Calculated properties

formula  theory  remark  thermodynamic threshold (T = 0 K) [eV]
the gas-phase dissociative electron attachment e⁻ + LaEt2(OH) → LaEt2⁻ (rearranged) + OH  ωB97M-V//ωB97X-D3(BJ)  not checked against measurements  4.87